Calculated properties

[transition-state theory on HSE06-D3(BJ)//r²SCAN+rVV10] a-SiO2 with a surface OH coverage of 4.1 per nm², reaction Ru(tmm)(CO)3 → Ru(tmm)(CO)2* + CO (Ru(tmm)(CO)3 = tricarbonyl(trimethylenemethane)ruthenium) at a full inhibitor layer of 1,2,4-triazole (bound by triazole + OH* → C2H2N3* + H2O; 3.4 per nm²), less one molecule per cell,, 1.45 nm² cell, gas at 10 Pa (remark: not checked against measurements; one patch of a glass that a learned potential made; the slab has a lower form; with estimated vibrations): log10 of the site-normalized net reaction rate in s⁻¹ at 150 °C, with competing channels neglected = -17.4, log10 of the site-normalized net reaction rate in s⁻¹ at 250 °C, with competing channels neglected = -14.4, log10 of the site-normalized net reaction rate in s⁻¹ at 350 °C, with competing channels neglected = -12.4